Calculated properties

Calculations on tetrakis(dimethylamido)molybdenum adsorbed on amorphous Ta2O5 with 4.7 OH per nm² (1.27 nm² cell) with r²SCAN+rVV10 (remark: one patch of a glass that a learned potential made; the slab has a lower form) yield a shortest distance from the molecule's N to the surface's Ta of 2.16 Å, a shortest distance from the molecule's Mo to the surface's O of 2.12 Å, a maximum relative elongation of the molecule's Mo–N bonds on adsorption of 17 % and a net Bader charge of the adsorbed molecule of 0.49 e.